Simulation summary

| Formula | Symmetry | System | Method | Density of states within about 0.4 eV of the Fermi energy [states/eV per atom] |
|---|---|---|---|---|
| Sr3Pd4Bi2Sb2 | P-3m1 | neutral Pd vacancy (8-fold site), 44-atom cell | MS-PBEl | 0.397 |